DFT results

[Stillinger-Weber (force field)] S3 Te1 Zn4 in Cm: polycrystalline shear modulus in the Voigt-Reuss-Hill approximation = 33.50 GPa, Hill Young's modulus EH = 88.94 GPa, νH = 0.328, polycrystalline longitudinal sound velocity = 5.366 km/s, vt (polycrystal) = 2.717 km/s, Debye temperature ΘD from the average sound velocity = 322.6 K